Computed values

Q: What does a mean-field microkinetic model on r2SCAN+rVV10//rev-vdW-DF2 (worse than guessing on published processes) give for thermal ALD of Ru on Ru(0001) from Ru(Me-amd)2(CO)2, then CH3CH2I, then H2 (doses: 10 Pa for 2 s then 100 Pa for 10 s then 100 Pa for 10 s, with 5 s purges, Me-amd: N,N'-dimethylacetamidinate) (remark: this model missed its lab check; the model has no sink for the precursor's carbon, so any that stays limits growth; no growth of Ru, with solid C favoured; that may be false, as this functional puts deposition too far uphill)?
A: The net number of Ru atoms deposited per unit area per cycle at 100 °C is 0.00 atoms/nm².

Q: What does DFT (r2SCAN) give for an ordered alloy with Mg substituting for 1 of 8 Ga atoms in As1 Ga1 (F-43m) (F-43m Ga7MgAs8 cell, zero net charge, [111] tensile loading, transverse and shear stresses relaxed)?
A: The minimum Ga–As distance at maximum stress among atoms that are neighbors in the unstrained crystal is 2.45 Å, the largest separation of initially neighbouring gallium and arsenic atoms at the highest stress reached is 2.90 Å, the minimum Mg–As distance at maximum stress among atoms that are neighbors in the unstrained crystal is 2.62 Å and the largest separation of initially neighbouring magnesium and arsenic atoms at the highest stress reached is 2.67 Å.

Task: estimate the r2SCAN+rVV10 result for W_6 on one layer of hexagonal BN (h-BN) (adsorbed without reacting with the surface) (remark: this method missed its lab check).
Answer: energy of the heaped or upright form less the flat-lying form -3.19 eV

Task: estimate the r2SCAN with HSE06 band edges result for Re_Si in 4H-SiC (Wyckoff 2b site, 4-fold coordinated by C, mean neighbour distance 1.89 Å) (remark: such peaks were too low in GaN).
Answer: PL band maximum ħω_max for radiative capture of a VBM hole in charge state 0 1.82 eV

Task: estimate the r2SCAN+rVV10 result for ZrO2:(Lu,Nb) in the polar Pca2₁ phase, on 6.25% and 6.25% of cation sites respectively (zero pressure, one Zr28Lu2Nb2O64 SQS).
Answer: orientationally averaged static dielectric constant, clamped cell 25.7, εa at fixed strain (static, long axis) 21.9, εb at fixed strain (static) 27.7 and εcc(0) at fixed strain, c being the polar axis 27.3

Task: estimate the B2GP-PLYP-D3(BJ)//ωB97X-D3(BJ) result for the gas-phase dissociation Nb(NtBu)H2 → Nb(NtBu)H + H (remark: not checked against measurements).
Answer: bond cleavage energy at 0 K 2.95 eV

Task: estimate the PBE0-D3(BJ) result for the gas-phase reaction V(OtBu)4 → V(OtBu)3 + OtBu (remark: not checked against measurements).
Answer: BDE_298 341.9 kJ/mol and ΔS(298 K, 1 bar) for the reaction 243 J/(mol K)

Q: What does DFT (r2SCAN) give for an O atom (bonded to 3 Ga; 2.64 Å from the defect) at an O vacancy holding one H (charge +1; as H on metal; the missing O was bonded to 3 Ga; nearest metals Ga at 1.8 Å, Ga at 2.0 Å, Ga at 2.9 Å, Ga at 3.0 Å and Ga at 3.4 Å) in a-Ga2O3 (remark: such values missed their lab check; a learned potential made the glass)?
A: The nuclear quadrupole coupling constant C_Q of ¹⁷O is 4.92 MHz and the asymmetry parameter of the nuclear quadrupole interaction is 0.40.

Q: What does HSE06 on r2SCAN geometries give for an O atom (bonded to 3 In and 1 Ga; 3.20 Å from the defect) at an O vacancy (charge 0; the missing O was bonded to 1 In and 2 Ga; nearest metals In at 1.7 Å, Ga at 1.8 Å, Ga at 2.5 Å, Ga at 3.3 Å and In at 3.4 Å) in amorphous oxide of In and Ga in the atomic ratio 2:1 (remark: such values missed their lab check; a learned potential made the glass; includes a lasting rearrangement of the glass)?
A: The nuclear quadrupole coupling constant C_Q of ¹⁷O is 3.38 MHz.

Task: estimate the r2SCAN+rVV10 result for a freestanding (011)-oriented Hf0.5Zr0.5O2 thin film 8 cation layers thick, cut from the ferroelectric orthorhombic Pca2_1 phase (polar axis c, Hf and Zr in alternate planes, at +3% biaxial strain, with 1 × (OH⁻ added on the positive face and H⁺ added on the negative face) per 40 Å² cell) (remark: not checked against measurements).
Answer: cation-plane spacing d(1–2), numbered inwards from the face at the positive end of the polarisation 1.320 Å, cation-plane spacing d(2–3), numbered inwards from the face at the positive end of the polarisation 1.965 Å, cation-plane spacing d(3–4), numbered inwards from the face at the positive end of the polarisation 1.660 Å, cation-plane spacing d(4–5), numbered inwards from the face at the positive end of the polarisation 1.833 Å, cation-plane spacing d(5–6), numbered inwards from the face at the positive end of the polarisation 1.659 Å and cation-plane spacing d(6–7), numbered inwards from the face at the positive end of the polarisation 1.882 Å

Task: estimate the HSE06 (partly with r2SCAN force constants) + T-matrix and Boltzmann transport result for Na_Sn in rutile SnO2 (q = -3, w/o free-carrier scattering, directional avg.) (remark: the same calculation in r2SCAN missed its lab check on dopants that give free carriers; the defect's scattering is probably a little low; the change in the bonds probably reaches beyond the atoms calculated).
Answer: phonon thermal conductivity at 300 K and a defect density of 1 × 10¹⁷ cm⁻³ 47.7 W/m·K, phonon thermal conductivity at 300 K and a defect density of 1 × 10¹⁸ cm⁻³ 47.4 W/m·K, κph (T = 300 K, n_def = 1 × 10¹⁹ cm⁻³) 45.2 W/m·K, lattice thermal conductivity (LTC) with 1 × 10^20 defects/cm^3 at T = 300 K 33.4 W/m·K and lattice thermal conductivity at 300 K for a defect concentration of 1 × 10²¹ cm⁻³ 15.0 W/m·K

Q: What does DFT (r2SCAN) give for a Zn atom (bonded to 4 O and 1 H; to 5 O without the defect; 1.82 Å from the defect) at an O vacancy holding one H (charge +1; as H on metal; the missing O was bonded to 1 In and 3 Zn; nearest metals Zn at 1.9 Å, Zn at 2.0 Å, Zn at 2.2 Å, In at 2.4 Å and Zn at 3.0 Å) in amorphous oxide of In and Zn in the atomic ratio 1:1 (remark: such values missed their lab check; a learned potential made the glass)?
A: The zinc-67 quadrupolar coupling C_Q is 12.1 MHz and the asymmetry parameter of the nuclear quadrupole interaction is 0.79.